Crystal; Symmetry; Case; Method; Remark; Result
alpha-calcium fluoride; -; Hf dopant on a Ca site (Hf_{Ca}); r2SCAN with HSE06 band edges; such peaks were too low in GaN; emission peak if radiative (hole capture at charge +1) 5.34 eV
2H-molybdenum diselenide; -; Zn dopant on a Mo site (Zn_{Mo}); r2SCAN+rVV10 with HSE06 band edges; such peaks were too low in GaN; emission peak if radiative (hole capture at charge -2) 0.99 eV
rhombohedral germanium telluride; -; Ru dopant on a Ge site (Ru_{Ge}); r2SCAN+rVV10 with HSE06 band edges; "such peaks were too low in GaN; this method missed its lab check on levels"; emission peak if radiative (electron capture at charge -2) 0.37 eV
monoclinic arsenic triselenide; P21/c; H in an interstitial position (H_{i}); r2SCAN+rVV10 with HSE06 band edges; "a lower state may be missing; such peaks were too low in GaN"; emission peak if radiative (electron capture at charge 0) 0.81 eV
diamond (carbon); -; substitutional Mg atom (Mg_{C}); r2SCAN with HSE06 band edges; such peaks were too low in GaN; emission peak if radiative (electron capture at charge 0) 3.01 eV
gamma-InSe; R3m; H on Se's site, on the 3a site with 3 In neighbours at a mean 2.65 Å; r2SCAN+rVV10 with HSE06 band edges; "such peaks were too low in GaN; this method missed its lab check on levels"; emission peak if radiative (hole capture at charge -1) 0.35 eV
Al7BN8; Cm; As dopant on a B site (As_{B}), ordered alloy; r2SCAN with HSE06 band edges; such peaks were too low in GaN; emission peak if radiative (electron capture at charge +1) 1.33 eV
polar orthorhombic hafnium oxide; Pca21; Ni in an interstitial position (Ni_{i}); r2SCAN with HSE06 band edges; "a lower state may be missing; such peaks were too low in GaN"; emission peak if radiative (electron capture at charge +2) 1.82 eV
ScAl7N8; Cm; Co dopant on a Sc site (Co_{Sc}), ordered alloy; r2SCAN with HSE06 band edges; "such peaks were too low in GaN; this method missed its lab check on levels"; emission peak if radiative (hole capture at charge -1) 2.18 eV
ferroelectric lithium niobate; -; Cu in an interstitial position (Cu_{i}); r2SCAN with HSE06 band edges; "a lower state may be missing; the guest may have taken a host atom's site; such peaks were too low in GaN"; emission peak if radiative (hole capture at charge +1) 1.85 eV
zinc telluride (ZnTe); -; W in an interstitial position (W_{i}); r2SCAN+rVV10 with HSE06 band edges; "a lower state may be missing; such peaks were too low in GaN"; emission peak if radiative (hole capture at charge 0) 1.16 eV
aluminum nitride (AlN); -; Zr dopant on an Al site (Zr_{Al}); r2SCAN with HSE06 band edges; "such peaks were too low in GaN; this method missed its lab check on levels"; emission peak if radiative (hole capture at charge 0) 3.88 eV
3R-MoS2; R3m; Al on Mo's site; r2SCAN+rVV10 with HSE06 band edges; "the carriers may be the host's own; such peaks were too low in GaN; this method missed its lab check on levels"; emission peak if radiative (electron capture at charge 0) 0.97 eV
aluminum arsenide (AlAs); -; Rh dopant on an Al site (Rh_{Al}); r2SCAN with HSE06 band edges + a polaron self-interaction correction; such peaks were too low in GaN; emission peak if radiative (electron capture at charge +1) 1.09 eV
cristobalite-like GeSe2; I-42d; interstitial C; r2SCAN+rVV10 with HSE06 band edges; "a lower state may be missing; such peaks were too low in GaN"; emission peak if radiative (hole capture at charge -1) 1.58 eV
B-niobium pentoxide; C2/c; C in an interstitial position (C_{i}); r2SCAN with HSE06 band edges + a polaron self-interaction correction; "a lower state may be missing; such peaks were too low in GaN"; emission peak if radiative (hole capture at charge +3) 2.38 eV
alpha-gallium oxide; R-3c; Cu dopant on a Ga site (Cu_{Ga}); r2SCAN with HSE06 band edges; "such peaks were too low in GaN; this method missed its lab check on levels"; emission peak if radiative (hole capture at charge -1) 1.91 eV
GaAl7N8; Cm; La dopant on a Ga site (La_{Ga}), ordered alloy; r2SCAN with HSE06 band edges + a polaron self-interaction correction; such peaks were too low in GaN; emission peak if radiative (electron capture at charge +1) 3.65 eV
tetragonal magnesium fluoride; -; Cu in an interstitial position (Cu_{i}); r2SCAN with HSE06 band edges; "a lower state may be missing; an unsure finite-size correction; such peaks were too low in GaN"; emission peak if radiative (electron capture at charge +2) 4.06 eV
HZO (HfZrO4); P21; Cu dopant on a Zr site (Cu_{Zr}), ordered alloy; r2SCAN with HSE06 band edges; "such peaks were too low in GaN; this method missed its lab check on levels"; emission peak if radiative (hole capture at charge -3) 2.22 eV
alpha-AlF3; R-3c; Cl on F's site; r2SCAN with HSE06 band edges; such peaks were too low in GaN; emission peak if radiative (electron capture at charge +1) 6.31 eV
magnesium aluminate spinel; Fd-3m; B dopant on an Al site (B_{Al}); r2SCAN with HSE06 band edges + a polaron self-interaction correction; such peaks were too low in GaN; emission peak if radiative (electron capture at charge +1) 3.81 eV
zinc-blende ZnSe; F-43m; Ta on Zn's site; r2SCAN with HSE06 band edges; such peaks were too low in GaN; emission peak if radiative (electron capture at charge +2) 1.27 eV
zinc oxide (ZnO); -; Nb dopant on a Zn site (Nb_{Zn}); r2SCAN with HSE06 band edges + a polaron self-interaction correction; "an unsure finite-size correction; such peaks were too low in GaN"; emission peak if radiative (hole capture at charge +2) 0.94 eV